compound	space group	system	theory	result	experimental value
trigonal GaAl2BAs4	P3m1, no. 156	-	GFN1-xTB (tight binding)	lowest zone-centre optic mode frequency (negative when imaginary) 31.81 cm-1	-
cubic Na-Mg-Bi compound NaMgBi	F-43m, no. 216	-	PET-OMAD-S+D3(BJ) (machine-learned potential)	lowest zone-centre optic mode frequency (negative when imaginary) 174.3 cm-1	-
tetragonal SrZn2GaSi (strontium zinc gallium silicide)	I4mm, no. 107	+1.6% [100] uniaxial strain	HSE06 hybrid DFT	lowest zone-centre optic mode frequency (negative when imaginary) 82.97 cm-1	-
H	P63/mmc	at 2 GPa	PET-MAD-S 1.6+D3(BJ) (machine-learned potential)	lowest zone-centre optic mode frequency (negative when imaginary) -352.0 cm-1	-
tetragonal Cs4TlI4Cl	I4, no. 79	+0.8% [100] uniaxial strain	PET-OMAD-S (machine-learned potential)	lowest zone-centre optic mode frequency (negative when imaginary) 19.28 cm-1	-
rhombohedral Ti-Mo compound Ti3Mo2	R-3m, no. 166	+2% biaxial (0001) strain at constant perpendicular cell length	MACE-MPA-0 (machine-learned potential)	lowest zone-centre optic mode frequency (negative when imaginary) 159.3 cm-1	-
A-type Y2O3	-	(0001) in-plane biaxial strain of +0.8%	r2SCAN meta-GGA	lowest zone-centre optic mode frequency (negative when imaginary) 140.7 cm-1; ⟨ε_∞⟩ 4.118; long-wavelength refractive index n_∞ averaged over polarisation directions 2.029; Δn (n_e − n_o) -0.042	unstrained Y2O3 (Ia-3): electronic permittivity = 3.7 (square of refractive index), refractive index = 1.92 (mean index)
trigonal RbAlAsH	P3m1, no. 156	-	PET-OMat-S (machine-learned potential)	lowest zone-centre optic mode frequency (negative when imaginary) 76.11 cm-1	-
tetragonal W2NiSi (tungsten nickel silicide)	P4/mmm, no. 123	-	DFT (PBEsol)	lowest zone-centre optic mode frequency (negative when imaginary) -52.52 cm-1	-
tetragonal Ag2SI4	I4/m, no. 87	-	r2SCAN+D3(BJ)-ATM	lowest zone-centre optic mode frequency (negative when imaginary) 32.55 cm-1; ⟨ε_∞⟩ 7.112; long-wavelength refractive index n_∞ averaged over polarisation directions 2.667	-
tetragonal RhTaO4 (rhodium tantalum oxide)	I41md, no. 109	-	r2SCAN meta-GGA	lowest zone-centre optic mode frequency (negative when imaginary) 118.2 cm-1; lattice thermal conductivity at 300 K, averaged over x, y and z 15.15 W/(m·K); lattice thermal conductivity perpendicular to the c axis at 300 K 14.66 W/(m·K); c-axis phonon thermal conductivity κ_ph at T = 300 K 16.13 W/(m·K); isotopically pure lattice thermal conductivity κ_pure at 300 K, averaged over x, y and z 15.16 W/(m·K)	-
monoclinic Ca2Cu4SeS3	Cm, no. 8	-	DFT (PBEsol)	lowest zone-centre optic mode frequency (negative when imaginary) 63.29 cm-1	-
Ti3Mo3Ge2Si	P-62m	+2% uniaxial strain along [0001]	HSE06 hybrid DFT	lowest zone-centre optic mode frequency (negative when imaginary) 104.7 cm-1	-
rhombohedral MgHgSe2 (magnesium mercury selenide)	R-3m, no. 166	-	SG4	lowest zone-centre optic mode frequency (negative when imaginary) 57.24 cm-1	-
monoclinic Ba2V3O9 (barium vanadium oxide)	P21, no. 4	+2.25% strain along the [001] axis, no transverse cell relaxation	PET-OMat-S (machine-learned potential)	lowest zone-centre optic mode frequency (negative when imaginary) 53.70 cm-1	-
SrZnF5	C2/c	-	DFT (PBEsol)	lowest zone-centre optic mode frequency (negative when imaginary) 29.68 cm-1	-